First-principles data

| Crystal | System | Theory | Remark | Initial mean ICOHP of the N–Ga back bonds that survive modification, for surface N that ends up lifted and bonded to 2 added H [eV] | Average ICOHP of the intact N–Ga back bonds after modification for a lifted surface N atom bonded to 2 added H [eV] |
|---|---|---|---|---|---|
| GaN(0001) with 75% of the surface Ga atoms terminated by OH and 25% by H<sub>2</sub>O, after adsorption of 7.6 HF/nm² | 1.05 nm² cell | r2SCAN+rVV10 | a rebuilt layer, which a real surface needn't reach; from a provisional projection; the polar slab has an unscreened field; the starting surface has a lower form | -5.64 | -4.67 |